Computed values

| crystal | symmetry | system | theory | result |
|---|---|---|---|---|
| PtSrH$_4$ | #71 | shear strain of +2.25% between the [001] and [100] directions | HSE06 hybrid DFT | mean nearest-neighbour (NN) spacing 1.811 Å; minimum first-shell distance around Sr 2.683 Å; first-shell Sr bond distance (max.) 2.763 Å |
| TiSiGe | Amm2 | +1.5% biaxial strain in the (010) plane, other dimensions held | r2SCAN meta-GGA | mean nearest-neighbour (NN) spacing 2.565 Å; minimum first-shell distance around Ge 2.476 Å; first-shell Ge bond distance (max.) 3.308 Å |